Simulation summary

Crystal; Symmetry; System; Theory; Remark; Result
Ag₂BeSiSe₄; I4̄; -; HSE06; -; "theoretical smallest valence-to-conduction band separation at the same k-point 2.45 eV; theoretical band-gap energy (incl. SOC) 2.40 eV"
Cu₉Al₂₇SbAs₁₇Se₁₈; Pmm2; (001) slab; r2SCAN; may be polar; E_surf 0.5 J m-2
Cu2GaAlSe4; I-4; -; r²SCAN+rVV10; -; cell volume per atom 21 Å^3/atom
Li₆Nb₂O₇; C2/c; -; HSE06; -; magnetization M 0.0 μB per atom
Sc3GaO6; R-3; -; r2SCAN; -; cell volume per atom 11 Å^3/atom
Hf2Zr3N4; C2/m; -; r2SCAN; -; heat of formation -1.7 eV atom⁻¹
AuInO₂; P6₃/mmc; -; r2SCAN; -; theoretical bandgap 0.3 eV
GdMg₂Co; Cmcm; -; r2SCAN; the magnetic order is undecided; "maximum local moment m_max 7.24 μ_B; magnetization 0.86 T; spin polarization ratio at the Fermi energy (absolute value) 25 %; ferromagnetic stabilization energy relative to the lowest competing magnetic order -94 meV per magnetic atom"